silicon-alloyed rutile TiO2 containing 1 Si in place of Ti per 8 formula units, (110)-oriented film, in-plane lattice fixed to that of IrO2, space group Cm (No. 8), axes as in undistorted rutile, chosen so that a ≤ b
functional: r2SCAN+rVV10
remark: not checked against measurements; for one orientation of the dopants; undoped rutile TiO2 comes out much too soft; includes local shifts around the defects
site-averaged Ti polar displacement δ_a: 0.025 angstrom
mean polar off-centring of titanium along the b axis: 0.025 angstrom
average Ti polar off-centering along c: 0.221 angstrom

rutile cell of 8 TiO2 formula units in which 1 Zn and 1 W occupy Ti sites, lowest-energy configuration found, relaxed to zero stress, space group Cm, parent rutile axes with a ≤ b
functional: LDA
remark: not checked against measurements; functionals give different space groups; undoped rutile TiO2 comes out much too soft; includes local shifts around the defects
site-averaged Ti polar displacement δ_a: 0.003 angstrom
mean polar off-centring of titanium along the b axis: 0.003 angstrom
average Ti polar off-centering along c: 0.056 angstrom

zirconium-alloyed rutile TiO2 containing 1 Zr in place of Ti per 8 formula units, coherent (110) epitaxy on IrO2, film space group P1, axes as in ideal rutile, chosen so that a ≤ b
functional: r2SCAN+rVV10
remark: not checked against measurements; for one orientation of the dopants; undoped rutile TiO2 comes out much too soft; includes local shifts around the defects
site-averaged Ti polar displacement δ_a: 0.010 angstrom
mean polar off-centring of titanium along the b axis: 0.008 angstrom
average Ti polar off-centering along c: 0.119 angstrom

rutile-structured TiO2 with 2 aluminum substituted for titanium and 1 missing oxygen atom per 8 formula units, film orientation: (101), in-plane lattice: clamped to SnO2, space group: P1, configuration: lowest in energy found, axes: ideal rutile cell
functional: LDA
remark: not checked against measurements; undoped rutile TiO2 comes out much too soft; includes local shifts around the defects
site-averaged Ti polar displacement δ_a: 0.086 angstrom
mean polar off-centring of titanium along the b axis: 0.065 angstrom
average Ti polar off-centering along c: 0.061 angstrom

layered perovskite Sr2TiO4 (Ruddlesden-Popper) with 1 La and 1 Na in place of Sr for every 4 formula units, lowest arrangement found, stress-free, space group Cm, the ideal Ruddlesden-Popper cell's axes a ≤ b
functional: GGA-PBEsol
remark: not checked against measurements; includes local shifts around the defects
site-averaged Ti polar displacement δ_a: 0.000 angstrom
mean polar off-centring of titanium along the b axis: 0.020 angstrom
average Ti polar off-centering along c: 0.051 angstrom

anatase-phase TiO2 in which 1 Y and 1 Sb replace Ti atoms in a cell of 8 formula units, relaxed to zero stress, lowest-energy configuration sampled, SG P1, axes as in ideal anatase, a ≤ b
functional: r2SCAN+rVV10
remark: not checked against measurements; functionals disagree on whether it's polar; includes local shifts around the defects
site-averaged Ti polar displacement δ_a: 0.006 angstrom
mean polar off-centring of titanium along the b axis: 0.013 angstrom
average Ti polar off-centering along c: 0.068 angstrom

perovskite-type SrTiO3 with 2 Y on the Ti sublattice and 1 vacancy on the O sublattice per 8 formula units, stress-free P1 cell, most stable ordering found, pseudocubic frame with a ≤ b ≤ c
functional: r2SCAN+rVV10
remark: not checked against measurements; omits the quantum motion that keeps real SrTiO3 non-polar; includes local shifts around the defects
site-averaged Ti polar displacement δ_a: 0.018 angstrom
mean polar off-centring of titanium along the b axis: 0.080 angstrom
average Ti polar off-centering along c: 0.077 angstrom

rutile TiO2 with 2 Al for Ti and 1 O vacancy in 8 formula units, one quasi-random cell, stress-free, space group Cm, the ideal rutile cell's axes a ≤ b
functional: LDA
remark: not checked against measurements; undoped rutile TiO2 comes out much too soft; includes local shifts around the defects
site-averaged Ti polar displacement δ_a: 0.076 angstrom
mean polar off-centring of titanium along the b axis: 0.076 angstrom
average Ti polar off-centering along c: 0.008 angstrom
ionic polarisation using formal charges: 10.2 μC/cm2

rutile cell of 8 TiO2 formula units in which 1 Y and 1 Ta occupy Ti sites, lowest-energy configuration found, relaxed to zero stress, space group Cm, parent rutile axes with a ≤ b
functional: r2SCAN+rVV10
remark: not checked against measurements; undoped rutile TiO2 comes out much too soft; includes local shifts around the defects
site-averaged Ti polar displacement δ_a: 0.033 angstrom
mean polar off-centring of titanium along the b axis: 0.033 angstrom
average Ti polar off-centering along c: 0.009 angstrom

perovskite SrTiO3 with 1 Ga for Ti and 1 F for O in 8 formula units, lowest arrangement found, stress-free, space group Pm, pseudocubic axes a ≤ b ≤ c
functional: GGA-PBEsol
remark: not checked against measurements; its symmetry isn't settled; omits the quantum motion that keeps real SrTiO3 non-polar; includes local shifts around the defects
site-averaged Ti polar displacement δ_a: 0.011 angstrom
mean polar off-centring of titanium along the b axis: 0.000 angstrom
average Ti polar off-centering along c: 0.090 angstrom

(Be, H) co-doped anatase TiO2 (1 Be_Ti + 2 H_i in 8 f.u.), relaxed to zero stress, lowest-energy configuration sampled, SG P1, axes as in ideal anatase, a ≤ b
functional: r2SCAN+rVV10
remark: not checked against measurements; includes local shifts around the defects
site-averaged Ti polar displacement δ_a: 0.052 angstrom
mean polar off-centring of titanium along the b axis: 0.003 angstrom
average Ti polar off-centering along c: 0.056 angstrom
ionic polarisation using formal charges: 13.8 μC/cm2

rutile TiO2 supercell (8 formula units) with 2 Sb substituting for Ti and 2 N for O, lowest-energy configuration found, zero stress, space group Imm2, ideal rutile axes a ≤ b
functional: r2SCAN+rVV10
remark: not checked against measurements; functionals disagree on whether it's polar; undoped rutile TiO2 comes out much too soft; includes local shifts around the defects
site-averaged Ti polar displacement δ_a: 0.000 angstrom
mean polar off-centring of titanium along the b axis: 0.000 angstrom
average Ti polar off-centering along c: 0.044 angstrom

BaTiO3 (perovskite, 8 f.u. cell, 1 Y in place of Ti, 1 F in place of O), stress-free P1 cell, most stable ordering found, pseudocubic frame with a ≤ b ≤ c
functional: LDA
remark: not checked against measurements; includes local shifts around the defects
site-averaged Ti polar displacement δ_a: 0.099 angstrom
mean polar off-centring of titanium along the b axis: 0.040 angstrom
average Ti polar off-centering along c: 0.060 angstrom

coherent rutile TiO2/ZrO2 multilayer with periodic (100) stacking, alternating 2 and 2 cation planes, zero stress, space group Pc, ideal rutile axes
functional: LDA
remark: not checked against measurements; undoped rutile TiO2 comes out much too soft
site-averaged Ti polar displacement δ_a: 0.000 angstrom
mean polar off-centring of titanium along the b axis: 0.001 angstrom
average Ti polar off-centering along c: 0.208 angstrom

Ruddlesden-Popper form of Sr4Ti3O10, (001) film at +2% biaxial strain, space group Aea2, the ideal Ruddlesden-Popper cell's axes a ≤ b
functional: LDA
remark: not checked against measurements
site-averaged Ti polar displacement δ_a: 0.074 angstrom
mean polar off-centring of titanium along the b axis: 0.074 angstrom
average Ti polar off-centering along c: 0.000 angstrom

Y-doped, O-deficient anatase TiO2 (2 Y_Ti + 1 V_O in 8 f.u.), relaxed to zero stress, lowest-energy configuration sampled, SG P1, axes as in ideal anatase, a ≤ b
functional: LDA
remark: not checked against measurements; the anatase cell is probably only metastable; the anatase cell is partly reconstructed; an anion lies between two sites, so this means little; includes local shifts around the defects
site-averaged Ti polar displacement δ_a: 0.047 angstrom
mean polar off-centring of titanium along the b axis: 0.011 angstrom
average Ti polar off-centering along c: 0.060 angstrom
ionic polarisation using formal charges: 13.2 μC/cm2